First-principles data

Si(001)-2×1 with all other surface sites capped by H, band of the antisymmetric deformation of SiH3 bonded to Si (4 modes per cell) at the reacting site after the step Si2H6(g) → SiH3* + SiH3* (at the two atoms of one dimer (bare Si and bare Si)), 2.4 nm² supercell
functional: GGA-PBEsol
remark: not checked against measurements; the product may have lower forms; rough, from few k-points
in-plane IR intensity per cell (x + y): 250 km/mol